Calculated properties

Task: estimate the PBEsol result for a neutral Na-on-Si antisite in NaLiSiH6 in P312 (72-atom cell) (remark: doubtful).
Answer: net spin magnetization integrated over the cell 0.333 Bohr magnetons and largest atomic spin magnetic moment 0.024 Bohr magnetons